Simulation summary

When Sc$_6$SiGeC$_2$ (space group Fm-3m) is calculated with HSE06, the lowest q = 0 optical phonon frequency ν$_{opt}$ (minus sign if imaginary) is 87.99 cm-1.
We ran vdW-DF2 on CsBiS$_2$ (space group R3m) and found that its lowest q = 0 optical phonon frequency ν$_{opt}$ (minus sign if imaginary) is 28.15 cm-1.